First-principles data

AlN (F-43m), Sb on N's site at the intrinsic stacking fault on (111), charge 0 | HSE06 on r²SCAN geometries (VASP) (remark: not checked against measurements) | segregation energy at the site closest to the fault plane (negative = bound) 0.363 eV | segregation energy at the lowest-energy site near the fault (negative = bound) -0.139 eV